Computed values

| Compound | System | Functional | Remark | Excess specific resistance relative to the clean boundary [fΩ m²] | Specific resistance (resistance × area) [fΩ m²] | Electron reflection coefficient R (mean) [%] | Areal Landauer conductance [×10¹⁵ S/m²] |
|---|---|---|---|---|---|---|---|
| Ru in fcc Ir (at the Σ3 (112)[1-10] STGB) | substituting for Ir, 5.52 solute atoms per nm² | LAK + Landauer transport | the same calculation in r2SCAN missed its lab check on pure metals' clean boundaries; the solute hardly binds there; the solute's site lies off the boundary plane; may not be converged | 0.052 | 0.655 | 56.3 | 0.8597 |
| Zn at the Σ9 (114)[1-10] symmetric tilt grain boundary in bcc W | substituting for W, 4.69 solute atoms per nm² | PBEsol with spin–orbit coupling + Landauer transport | the same calculation in r2SCAN missed its lab check on pure metals' clean boundaries; may not be converged | 0.46 | 2.06 | 62.5 | 0.3031 |